Formula & Symmetry & Case & Theory & Remark & Surface energy [J m⁻²] \\
\hline
NbMo & P4/nmm & (100) surface, 6.8 Å film & r2SCAN meta-GGA & - & 2.78 \\
Y$_2$Te$_3$ (diyttrium tritelluride) & Fddd, #70 & (0 0 1) surface plane, 12.9 Å slab & HISS & doubtful: it includes the strain energy of another functional's geometry & 0.39 \\